DFT-PBEsol predicts that Be2Zn3CdSe4Te2 in P1 has an ε(0) of 10.4.
Experiment gives CaMoO4 (I41/a) a static permittivity of 10.79. r2SCAN+D3(BJ)-ATM predicts that scheelite-type CaMoO4 has an ε(0) of 10.8.
Experimentally, unstrained MgSiO3 (phase not stated) has a static permittivity of 6 (ceramic, at 1 MHz). r2SCAN+D4 predicts that MgSiO3 post-perovskite ([010] axis strained uniaxially by -1%) has an ε(0) of 13.3.
DFT-PBEsol predicts that KTlSeS in Ima2 (+2.25% uniaxial strain along [010]) (remark: doubtful) has an ε(0) of 12.7.
r2SCAN+D3(BJ)-ATM gives ZnGeO3 in Amm2 an ε(0) of 6.5.
DFT (r2SCAN) gives Mg3Hf2TiIr3Al3 in Imm2 (-0.75% biaxial strain in the (001) plane) an ε(0) of 34.1.
DFT-PBEsol gives CuAsO4 in I-4 (remark: doubtful) an ε(0) of 10.5.
DFT (r2SCAN) gives BaAu2O2 in I41/amd an ε(0) of 18.9.
DFT-PBEsol gives BaSiF6 in Fm-3m an ε(0) of 4.7.
DFT (r2SCAN) gives Tl2PdHgBr6 in C2/m (constrained to the Tl2PdHgCl6 lattice) an ε(0) of 11.9.
DFT-PBEsol predicts that HfZrN2Se in C2/m has an ε(0) of 24.9.
In experiments on unstrained SiC (6H, P63mc), the static permittivity is 10.2 (low frequency). DFT (r2SCAN) predicts that 33R-SiC ((0001) in-plane biaxial strain of +3%, no out-of-plane cell relaxation) has an ε(0) of 10.3.
DFT-PBEsol predicts that CaSiP2 in I-42d (remark: doubtful) has an ε(0) of 21.0.
DFT (r2SCAN) gives NaRb2TlF6 in R-3 ((0001) in-plane biaxial strain of -2.25%, no out-of-plane cell relaxation) an ε(0) of 7.9.
DFT (r2SCAN) predicts that delafossite CuGaO2 in R-3m (+1.6% uniaxial strain along [0001]) has an ε(0) of 10.0.
r2SCAN+D3(BJ) gives InNbO4 in F-43m an ε(0) of 4.0.
DFT (r2SCAN) gives Cs4BeP2 in R-3m an ε(0) of 9.0.
DFT-PBEsol predicts that Cu2ZnI4 in P-42m has an ε(0) of 7.4.
DFT (r2SCAN) predicts that CsK4H5 in C2/m has an ε(0) of 8.5.
DFT-PBEsol gives RbLiBr2 in Immm (at a pressure of 1.5 GPa) an ε(0) of 6.5.
DFT-PBEsol predicts that Ba2AuO2Cl in R-3m ((11-20) biaxial strain, ε = +1%) has an ε(0) of 9.4.
DFT (r2SCAN) gives Al2GaN3 in R3 an ε(0) of 8.7.
DFT (r2SCAN) gives Sr2TaNbO7 in Cm an ε(0) of 11.0.
r2SCAN+D4 gives KBrF6 in R-3 an ε(0) of 7.7.
DFT-PBEsol predicts that RbRhSe2 in R-3m (remark: doubtful) has an ε(0) of 14.8.
DFT-PBEsol gives Ba2Y2O5 in C2/m (-4.5% uniaxial deformation along [100], cell otherwise fixed) an ε(0) of 15.5.
DFT-PBEsol gives CaMgGe in F-43m (remark: doubtful) an ε(0) of 17.4.
DFT (r2SCAN) gives Mg3ZnSe4 in I-42m an ε(0) of 7.3.
DFT-PBEsol gives Sr2SeF2 in I4/mmm an ε(0) of 12.5.
DFT-PBEsol predicts that La3YB4S12 in Pm has an ε(0) of 13.4.
DFT-PBEsol predicts that Ba3Sc2O6 in I4/mmm has an ε(0) of 20.2.
DFT (r2SCAN) predicts that Rb2AsOF5 in I4mm has an ε(0) of 4.9.